An In atom (bonded to 5 O; 3.55 Å from the defect) at interstitial H (charge -1; as H on metal; nearest metals In at 1.9 Å, In at 2.5 Å, In at 2.5 Å, Zn at 2.5 Å and Ga at 2.7 Å) in amorphous phase of In-Ga-Zn-O with 2:1:3 cation stoichiometry was studied in LAK on r²SCAN geometries (remark: such values missed their lab check, which had only other elements; a learned potential made the glass; usually not the lowest form at this charge), where its quadrupole coupling C_Q of ¹¹⁵In equals 275 MHz.
Within DFT-HSE06, Ag on Zn's site next to Sn on Zn's site in wurtzite ZnO (P63mc) (in its lowest form at each charge) (remark: not checked against measurements) is found to have a relaxation volume (charge +2, Fermi level at the valence band top) of 19.8 Å³, a relaxation volume (charge +2, Fermi level at the conduction band bottom) of 25.0 Å³, a slope of the formation energy with tensile biaxial strain in the (001) plane (charge +2, Fermi level at the valence band top) of -258 meV/%, a slope of the formation energy with tensile strain under uniaxial stress along [100] (charge +2, Fermi level at the valence band top, minimum over orientations) of -108 meV/% and a slope of the formation energy with tensile strain under uniaxial stress along [100] (charge +2, Fermi level at the valence band top, maximum over orientations) of -52 meV/%.
Within LAK on r²SCAN geometries, an O atom (bonded to 1 In and 3 Zn; 3.11 Å from the defect) at interstitial H (charge -1; as H on metal; nearest metals Zn at 1.7 Å, Zn at 1.7 Å, Ga at 2.9 Å, Zn at 3.1 Å and Ga at 3.4 Å) in amorphous phase of In-Ga-Zn-O with 1:3:6 cation stoichiometry (remark: such values missed their lab check; a learned potential made the glass; usually not the lowest form at this charge; the sign means little, as η is near 1) is found to have a quadrupole coupling C_Q of ¹⁷O of 1.83 MHz.
The Hf–Si complex (Hf_Ge–Si_Ge) in α-quartz germania (charge 0, atom: O with 1 Si at 1.61 Å and 1 Hf at 1.94 Å, 1.6 Å from the defect) was studied in PBEsol ΔSCF on r²SCAN geometries (remark: such values missed their lab check), where its core-level O 1s binding-energy shift (relative to the perfect crystal) equals -0.61 eV.
Within PW6B95-D3(BJ)//ωB97X-D3(BJ), the RhCl3···CH3SH precursor complex on the gas-phase protolysis pathway to Rh(CH3S)Cl2 + HCl (singlet spin state) (remark: not checked against measurements; a ground state's spin is unsure) is found to have an enthalpy at 298 K relative to the separated reactants of -143.6 kJ/mol.
an As vacancy near the interface of pseudomorphic In0.5Al0.5As on In0.5Ga0.5As(001) (6.6 Å from interface 1 on the In0.5Ga0.5As side, at a site with 2 Ga and 2 In nearest neighbours) was studied in DFT-HSE06 (remark: one site in one model; one charge is only metastable; the defect moves or rebonds away from this site; not converged with the cell's size; this method missed its lab check), where its transition level above valence band of In0.5Al0.5As (-2/-3) equals 1.21 eV and its transition level below conduction band of In0.5Al0.5As (-2/-3) equals 0.13 eV.
Within HSE06 at r²SCAN's lattice, the vacancy–H complex (V_O–H_i) in antiferrodistortive STO (charge state +1, Cs symmetry, close to C2v) (remark: the perfect host has unstable modes in r2SCAN; the H fills the vacancy) is found to have a mean distance from H to 2 Ti neighbours (for the defect's H, 70-site cell, one k-point) of 2.063 Å.
Within r²SCAN ΔSCF, Zr on Hf's site next to Zr on Hf's site in monoclinic HfO2 (P21/c) (charge 0, atom: Zr with 7 O at 2.05 to 2.26 Å, part of the defect) (remark: such values missed their lab check, which had only other elements) is found to have a core-level Zr 3d binding-energy shift (relative to Zr on Hf's site at charge 0) of 0.01 eV, an initial-state part of the Zr 3d shift (relative to Zr on Hf's site at charge 0) of 0.00 eV and a final-state (screening) part of the Zr 3d shift (relative to Zr on Hf's site at charge 0) of 0.01 eV.
SiH3N(CH3)2 on NbSi2(10-12) with Si termination and an Nb precoverage of 16.9 per nm² (slab cell with a surface area of 1.53 nm²) was studied in rev-vdW-DF2 (remark: the surface itself rearranges; the layer rearranges into a lower form than its reference; an adsorbed state may be short-lived; it may split as it lands; the layer is metastable), where its net Bader charge on the adsorbate equals -0.92 e, its work function change on adsorption equals -0.27 eV and its highest harmonic wavenumber of the adsorbate equals 3028 cm-1.
substitutionally Si-doped MgZnO2 (Pmc21, 6.25% of Zn sites, 1.3×10²¹ cm⁻³) (ordered alloy phase, periodic dopants in the neutral charge state, undoped r2SCAN lattice vectors, spin-orbit effects omitted) was studied in TASK on r²SCAN geometries (remark: not checked against measurements), where its dopant scattering potential for electrons (rms matrix element times cell volume, between states 0.74 Å⁻¹ apart and 1.26 eV from the band edge) equals 43 eV Å³.
the reaction NH3* → NH2* + H* on Al/Co-terminated CoAl(110) precovered with 6.6 AlCl per nm² (0.91 nm² cell) was studied in rev-vdW-DF2, where its N-H distance in the transition state (breaking bond) equals 1.38 Å, its magnitude of the transition state's imaginary frequency (rigid slab) equals 1069 cm-1, its net Bader charge on the adsorbate in the transition state equals -0.35 e and its zero-point correction to the forward barrier equals -0.17 eV.
The metal with the most spin at an O vacancy (charge +1) in amorphous phase of In-Ga-Zn-O with 5:1:6 cation stoichiometry was studied in HSE06 on r²SCAN geometries (remark: not checked against measurements; a learned potential made the glass; this method's Ga and In couplings were 30 to 70% too small in two measured radicals; the isotropic part lacks core polarization; such forms are almost never the stable ones; most sites may ionize in a larger cell; some sites aren't minima in HSE06; some sites have a separate and much higher structure than the next lower charge's), where its isotropic ¹¹⁵In hyperfine coupling (mean over 11 sites where that is In) equals 2939 MHz, its isotropic ¹¹⁵In hyperfine coupling (lowest of 11 sites where that is In) equals 1511 MHz, its isotropic ¹¹⁵In hyperfine coupling (highest of 11 sites where that is In) equals 4762 MHz, its scatter (1σ) of the isotropic ¹¹⁵In hyperfine coupling (over 11 sites where that is In) equals 965 MHz and its isotropic ¹¹⁵In hyperfine coupling (mean over the 7 sites where it's bonded to 4 O) equals 2463 MHz.
Ag on the Al site in wurtzite aluminum nitride (spin magnetic moments of 2 and 1 μB in charge states 0 and -1, respectively) was studied in DFT-r2SCAN (remark: this method missed its lab check), where its transition level above valence band (0/-1) equals 1.34 eV and its transition level below conduction band (0/-1) equals 3.57 eV.
Pd migration by the vacancy mechanism in WSi2 (I4/mmm) (on W's site, paired with a vacancy of W) was studied in optB86b-vdW on r²SCAN geometries (remark: the same calculation in r2SCAN missed its lab check; may not be converged with the cell's size; an upper bound), where its activation energy of diffusion at a fixed vacancy concentration equals 6.08 eV.
Within r²SCAN molecular dynamics, the recoil ejection of SiH3 from the surface of H-saturated Si(110) (one H per surface Si) after addition of 9.6 H/nm² (8.292 eV of recoil energy imparted along the outward normal to the entire SiH3 moiety, attached via 1 Si–Si bond with its Si lying 2.44 Å beneath the topmost atom, 1.25 nm² simulation cell, 0 K, single run) is found to have a gain in potential energy (at 53.9 fs) of 1.95 eV, a gain in potential energy (at 62.84 fs) of 2.20 eV, a gain in potential energy (at 71.94 fs) of 2.49 eV, a gain in potential energy (at 82.04 fs) of 2.83 eV, a gain in potential energy (at 92.64 fs) of 3.02 eV and a gain in potential energy (at 104.45 fs) of 3.07 eV.
Within DFT-HSE06, the Cl–Si complex (Cl_C–Si_C) in 4H-silicon carbide (4H polytype, charge +2, spin 1/2, on the hexagonal site of C and the quasi-cubic site of C, about Cs symmetry, nucleus: Si with 4 C at 1.88 to 1.89 Å and 1 Si at 2.64 Å, 2.64 Å from the atom with the most spin, mean of 2 alike) is found to have a net spin on the atom (in its Voronoi cell) of 0.047 electrons, a net s spin on the atom (in its PAW sphere) of 0.003 electrons and a net d spin on the atom (in its PAW sphere) of 0.013 electrons.
Cr at the coincidence interface of Ru(0001) with β-Si3N4(0001) (areal solute density 1/1.58 nm⁻², commensurate 25:3 surface cells, θ = 30°, ε(Si3N4) = 2.6%, 2.6%) was studied in DFT-r2SCAN (remark: not checked against measurements; an idealized interface, with no sites tried inside the Si3N4; the fracture surfaces are metastable), where its free-surface segregation energy from a substitutional site in bulk Ru (negative if bound) (solute on the Ru fracture surface) equals -0.40 eV.
Within DFT-r2SCAN, In2O3 (Ia-3) doped with selenium to 4.8×10²⁰ cm⁻³ (1.04% of the oxygen sites) (periodic neutral impurities, r2SCAN lattice of the undoped host, spin-orbit coupling neglected) (remark: the same calculation in HSE06 missed its lab check; other states lie between the host-like edges) is found to have a computed change in the band gap on doping (between the host-like band edges) of 0.052 eV.
Si diffusion along the Σ9 (114)[1-10] symmetric tilt grain boundary in fcc Rh was studied in DFT-PBEsol (remark: the same calculation in r2SCAN missed its lab check), where its segregation energy from its most stable site in bulk Rh (negative if bound) equals -0.42 eV.
Within r²SCAN+rVV10, (Sr, Mo):HfO2, antipolar orthorhombic Pbca, Sr/(all cations) = 3.12%, Mo/(all cations) = 3.12% (no applied stress, one SQS realization with cell contents Hf30SrMoO64) (remark: not checked against measurements) is found to have an energy relative to the polar Pca21 phase of -21.1 meV per formula unit.
a complex of one oxygen vacancy and 2 hydrogen atoms near the interface of amorphous HfO2 on single-layer MoS2 (at a depth of 1.1 Å in amorphous HfO2 from interface 1) was studied in r²SCAN+rVV10 (remark: one site in one model; shallow levels aren't counted; the passivant doesn't stay bonded at the defect; the defect moves or rebonds away from this site), where its stable charge with the Fermi level at the VBM of monolayer MoS2 equals 4 e and its stable charge with the Fermi level at the CBM of monolayer MoS2 equals 2 e.
Within HSE06 on r²SCAN geometries, an In atom (bonded to 6 O and 1 H; to 6 O without the defect; 2.24 Å from the defect) at interstitial H (charge -1; as H on metal; nearest metals In at 1.8 Å, In at 2.2 Å, In at 2.8 Å, In at 3.0 Å and In at 3.3 Å) in amorphous In-Zn oxide (In:Zn = 5:1) (remark: such values missed their lab check, which had only other elements; a learned potential made the glass; the structure isn't a minimum in HSE06; usually not the lowest form at this charge) is found to have a quadrupole coupling C_Q of ¹¹⁵In of -274 MHz.
An O atom (neighbours In at 2.07 Å (which has 4 O), In at 2.15 Å (6 O), In at 2.24 Å (6 O), In at 2.30 Å (6 O)) in amorphous In-Zn oxide (In:Zn = 2:1) (defect-free, quenched sample 3) was studied in LAK ΔSCF on r²SCAN geometries (remark: not checked against measurements; a learned potential made the glass), where its core-level O 1s binding-energy shift (relative to its element's mean in the defect-free film) equals 0.29 eV.
Mg_5/C54-TiSi2(001) (bare) (most stable structure that is 3D or stands on the surface) was studied in r²SCAN+rVV10 (remark: the thin slab distorts; the surface is metastable, as it has a lower form), where its shortest Mg-Mg distance within the cluster equals 2.94 Å, its shortest distance to a surface Si atom equals 2.61 Å, its net Hirshfeld spin moment on the cluster equals 0.0 μB and its adhesion energy against the free cluster frozen in this shape (positive if bound) equals 6.57 eV.
Within transition-state theory with Eckart tunneling on r²SCAN-D4//ωB97X-D3(BJ), the gas-phase silylation Cu(dmap)2 + Si2H6 → Cu(SiH3)(dmap) + SiH3OCH(CH2N(CH3)2)(CH3) (dmap: 1-dimethylamino-2-propoxide) (remark: not checked against measurements) is found to have a log10 of the rate constant in cm³ molecule⁻¹ s⁻¹ (100 °C, high-pressure limit) of -20.0, a log10 of the rate constant in cm³ molecule⁻¹ s⁻¹ (200 °C, high-pressure limit) of -19.1, a log10 of the rate constant in cm³ molecule⁻¹ s⁻¹ (300 °C, high-pressure limit) of -18.5 and a log10 of the rate constant in cm³ molecule⁻¹ s⁻¹ (400 °C, high-pressure limit) of -18.0.
Within rev-vdW-DF2, the reaction HCHO* → HCO* + H* on Ru(0001) precovered with 5.9 C2H5 per nm² (1.02 nm² cell) (remark: this method missed its lab check on clean surfaces' barriers; the layer rearranges into a higher form than its reference, and a lower one may exist; an adsorbed state may be short-lived) is found to have a reverse activation barrier from the separately adsorbed products of 0.57 eV.
Within DFT-r2SCAN, an O atom (bonded to 1 In and 3 Zn; 3.81 Å from the defect) at interstitial H (charge +1; as a hydroxyl; nearest metals Zn at 2.3 Å, Zn at 2.4 Å, Zn at 2.5 Å, In at 2.6 Å and Zn at 2.7 Å) in amorphous In-Zn oxide (In:Zn = 1:2) (remark: not checked against measurements; a learned potential made the glass; includes a lasting rearrangement of the glass; without the cell's charged background, about 0.2 eV higher per unit of positive charge; with the core hole its sign may differ) is found to have an initial-state O 1s binding-energy shift (relative to its element's mean in the defect-free film) of -0.04 eV and an initial-state O 1s binding-energy shift (relative to the same atom without the defect) of 0.04 eV.
near-interface oxygen vacancy in a-HfO2/a-Al2O3 (with the Fermi level at the a-HfO2 VBM and O2 molecules as reference state, 1.9 Å into a-Al2O3 from interface 1, 3 aluminum neighbors) was studied in DFT-r2SCAN (remark: one site in one model; not converged with the cell's size; a lower structure may be missing; not checked against measurements), where its formation energy (charge +2) equals -0.01 eV.
Within DFT-r2SCAN, cleavage fracture along a (100) sheet of B_i defects in TiN (titanium mononitride) (Fm-3m) (B at 2.79 atoms per nm² = 1 per 4 primitive cells of the plane, no net charge, fracture between atomic planes spaced 2.12 Å, Ti+N-terminated on both sides) (remark: not checked against measurements) is found to have a change in the rigid work of separation per B atom (from the pure crystal's) of -1.76 eV, a peak traction (in rigid separation) of 28.7 GPa and a relative change in the peak traction (from the pure crystal's) of -10.5 %.
An O atom (bonded to 4 In; 3.43 Å from the defect) at interstitial H (charge -1; as a hydroxyl; nearest metals In at 2.6 Å, Zn at 2.8 Å, In at 2.8 Å, In at 2.9 Å and In at 3.0 Å) in amorphous phase of In-Ga-Zn-O with 3:1:1 cation stoichiometry was studied in HSE06 on r²SCAN geometries (remark: such values missed their lab check; a learned potential made the glass; it may ionize in a larger cell; metals trap two of the electrons, and in HSE06 such forms are almost never as stable as charge +1; includes a lasting rearrangement of the glass; the sign means little, as η is near 1), where its quadrupole coupling C_Q of ¹⁷O equals 2.04 MHz.
decomposition of Mo(PF3)6* to Mo(PF3)5* + PF3* on t-MoSi2(112) with Si termination and a precoverage of 2.4 H/nm² (slab cell with a surface area of 1.65 nm²) was studied in optB88-vdW//rev-vdW-DF2 (remark: the same calculation in rev-vdW-DF2 missed its lab check on clean surfaces' barriers), where its activation barrier from the adsorbed reactant equals 1.20 eV, its energy of the transition state relative to the gas-phase reactant equals 0.42 eV and its energy of the transition state less that on the clean surface, both relative to the gas equals -0.09 eV.
one Cu atom coadsorbed with 0.25 monolayer of C on Co(0001) was studied in RPBE (remark: not checked against measurements; the added element's arrangement is assumed), where its hopping diffusion barrier in the easiest direction equals 0.464 eV.